Computed values

According to ωB97M-V/SMD//B3LYP-D4, the intermediate for Sc-N bond breaking in aqueous HCl etching of ScN (cluster model Sc(OH)2(H2O)-NHSc(OH)2(H2O)) (3 further explicit waters, etchant at 1 mol/L, its parts already together, a path on which the metal first binds the new group; at this point: with the bond whole and a new group other than water on the metal) has a Sc-N Wiberg bond order (bond to the leaving group) of 0.50, an intrinsic atomic orbital charge on the central Sc of 1.27 e, an intrinsic atomic orbital charge on the leaving N of -1.01 e and a Sc-Cl Wiberg bond order (new bond) of 0.71. At the ωB97M-V/SMD//B3LYP-D4 level, intermediate 2 of the Sc(OH)2(H2O)-NHSc(OH)2(H2O) + HF2⁻ reaction in water (Sc–N scission, cluster model of ScN) (3 further explicit waters, etchant at 1 mol/L, a path on which the metal first binds the new group; at this point: with the bond whole and a new group other than water on the metal) shows a Sc-N Wiberg bond order (bond to the leaving group) of 0.39, an intrinsic atomic orbital charge on the central Sc of 1.39 e and an intrinsic atomic orbital charge on the leaving N of -1.04 e.